Computed values

compound & system & theory & remark & deformation energy of the surface [eV] & deformation energy of the adsorbate [eV] & interaction energy of the deformed adsorbate and surface [eV] & nonlocal dispersion term of the adsorption energy [eV] & zero-point energy change on adsorption [eV] & highest harmonic wavenumber of the adsorbate [cm-1] \\
\hline
H$_{2}$ adsorbate on clean α-quartz SiO$_{2}$(0001), siloxane-terminated & coverage 0.70 per nm², intact & r²SCAN+rVV10 & - & 0.00 & 0.00 & -0.04 & -0.03 & 0.04 & 4406 \\
O$_{3}$ adsorbed on a bare TiN(100) slab & coverage 0.86 per nm², intact & r²SCAN+rVV10 & at best metastable, as a reacted form is lower in r2SCAN+rVV10 & 1.17 & 1.15 & -7.30 & -0.18 & 0.02 & 903 \\